Simulation summary

[SCAN] Ga2Se2S3 (Cm) (remark: doubtful: it includes the strain energy of another functional's geometry): enthalpy of mixing ΔH_mix from the I4/m end members Ga2Se5 and Ga2S5 = -64.23 meV/atom